DFT results

With r2SCAN, we obtain for BaLuAgS<sub>2</sub>Te in Cmcm a ΔE<sub>f</sub> of -1.65 eV/atom.
With BLYP, we obtain for Pb<sub>2</sub>YSbO<sub>6</sub> in Fm-3m (remark: doubtful: it includes the strain energy of another functional's geometry) a ΔE<sub>f</sub> of -1.80 eV/atom.
Calculations on Bi3InS6 in Cmc21 with PBEsol yield a ΔE<sub>f</sub> of -0.40 eV/atom.
Calculations on Ba<sub>3</sub>Ta<sub>2</sub>O<sub>3</sub>S<sub>4</sub> in P6<sub>3</sub> with BEEF-vdW yield a ΔE<sub>f</sub> of -2.27 eV/atom.
Calculations on Pb2CdSn3S6 in C2/m with PBEsol yield a ΔE<sub>f</sub> of -0.49 eV/atom.
Calculations on SrWF<sub>6</sub> in Fm-3m with LDA (remark: doubtful: it includes the strain energy of another functional's geometry) yield a ΔE<sub>f</sub> of -3.02 eV/atom.
With rev-vdW-DF2, we obtain for NbMo<sub>3</sub>Se<sub>7</sub>Te in P3m1 a ΔE<sub>f</sub> of -0.66 eV/atom.
Calculations on YScSi in I4/mmm with BEEF-vdW yield a ΔE<sub>f</sub> of -0.66 eV/atom.
Calculations on RuBi<sub>4</sub>I<sub>2</sub> in I4/m with PET-MAD-S 1.6 (machine-learned potential) (remark: doubtful: it includes the strain energy of another functional's geometry) yield a ΔE<sub>f</sub> of -0.29 eV/atom.
With SevenNet-l3i5 (machine-learned potential), we obtain for SrMg<sub>5</sub>Bi<sub>4</sub> in P-3m1 a ΔE<sub>f</sub> of -0.37 eV/atom.
Calculations on Ag<sub>4</sub>Cd<sub>4</sub>Bi in I4/mmm with PBEsol yield a ΔE<sub>f</sub> of 0.00 eV/atom.
Calculations on Cu<sub>2</sub>Pd<sub>2</sub>In<sub>3</sub>Sn in Pmm2 with MS-PBEl (remark: doubtful: it includes the strain energy of another functional's geometry) yield a ΔE<sub>f</sub> of -0.23 eV/atom.
With HSE06, we obtain for Au<sub>4</sub>Cu<sub>4</sub>Ge in I4/mmm a ΔE<sub>f</sub> of 0.01 eV/atom.
With PBEsol, we obtain for Zr<sub>5</sub>In<sub>2</sub>Sn in I4/mmm a ΔE<sub>f</sub> of -0.42 eV/atom.
With HSE06, we obtain for ordered Ba<sub>0.5</sub>Sr<sub>0.5</sub>Se<sub>0.5</sub>Te<sub>0.5</sub> in R3m a ΔE<sub>f</sub> of -2.12 eV/atom.
With r2SCAN, we obtain for Mg<sub>2</sub>SiGe<sub>2</sub> in R3m a ΔE<sub>f</sub> of 0.32 eV/atom.